Simulation summary

## wurtzite AlN [P6$_{3}$mc, #186], carbon-lithium pair (C$_{N}$–Li$_{Al}$), charge 0, spin 1/2, about Cs symmetry, nucleus: N with 1 C at 1.55 Å and 3 Al at 1.87 to 2.04 Å, 1.55 Å from the atom with the most spin
DFT-HSE06 results
remark: this charge is never the stable one
¹⁴N HFC principal value A$_{ii}$ (lowest in magnitude): -3.77 MHz
intermediate-magnitude principal value of the ¹⁴N hyperfine tensor: -4.45 MHz
A(¹⁴N) principal value (largest in magnitude): 10.8 MHz
core-polarization contribution to the ¹⁴N isotropic hyperfine coupling constant: -4.21 MHz

## wurtzite GaN, substitutional osmium impurity at the gallium site (Os$_{Ga}$), charge +2, spin 1/2, about Cs symmetry, nucleus: N with 1 Os at 1.96 Å and 3 Ga at 2.01 to 2.03 Å, 1.96 Å from the atom with the most spin
DFT-HSE06 results
¹⁴N HFC principal value A$_{ii}$ (lowest in magnitude): -2.82 MHz
intermediate-magnitude principal value of the ¹⁴N hyperfine tensor: -4.07 MHz
A(¹⁴N) principal value (largest in magnitude): 7.47 MHz
core-polarization contribution to the ¹⁴N isotropic hyperfine coupling constant: -2.51 MHz

## h-BN [P6$_{3}$/mmc, #194], substitutional silicon impurity at the boron site (Si$_{B}$), at the measured lattice, charge 0, spin 1/2, about C3v symmetry, nucleus: N with 3 B at 1.45 Å, 3.08 Å from the atom with the most spin
DFT-HSE06 results
¹⁴N HFC principal value A$_{ii}$ (lowest in magnitude): 11.9 MHz
intermediate-magnitude principal value of the ¹⁴N hyperfine tensor: 11.9 MHz
A(¹⁴N) principal value (largest in magnitude): 23.1 MHz
core-polarization contribution to the ¹⁴N isotropic hyperfine coupling constant: -3.30 MHz